At the r2SCAN meta-GGA level, La₂Au₃Zn (Fmmm) shows an average volume per atom of 23.8 A^3/atom. According to r2SCAN meta-GGA, Zr₂SeS₂ (C2/m) has a bare Drude plasma energy of 3.64 eV, a minimum unscreened ħω_p over polarizations of 3.03 eV, a lowest bulk plasmon energy of 19.75 eV, a negative of the ratio of the real to the imaginary part of the permittivity at 633 nm of 0.24, a solar absorptance α_s (opaque) of 56 % and a visible transmittance T_vis at a film thickness of 10 nm of 64 %.